Computed values

WC gives cubic TiPtGe (P4̄3m, cubic) (remark: doubtful: it includes the strain energy of another functional's geometry) a relative energy vs. F4̄3m ordering of 308.3 meV atom⁻¹.
AM05 predicts that cubic WMnFeGa (P4̄3m, cubic) has a relative energy vs. F4̄3m ordering of 23.12 meV atom⁻¹.
LDA predicts that tetragonal VCoGe (P4/nmm, tetragonal) (remark: doubtful: it includes the strain energy of another functional's geometry) has a relative energy vs. F4̄3m ordering of 365.4 meV atom⁻¹.
r²SCAN+SOC gives tetragonal AgSnBi (P4₂/mmc, tetragonal) (remark: doubtful: it includes the strain energy of another functional's geometry) a relative energy vs. F4̄3m ordering of -9.724 meV atom⁻¹.
mBEEF gives tetragonal LiScPdGe (P4/nmm, tetragonal) (remark: doubtful: it includes the strain energy of another functional's geometry) a relative energy vs. F4̄3m ordering of 271.4 meV atom⁻¹.
HSE06 gives tetragonal MgHfPtZn (P4/nmm, tetragonal) (remark: doubtful: it includes the strain energy of another functional's geometry) a relative energy vs. F4̄3m ordering of 40.33 meV atom⁻¹.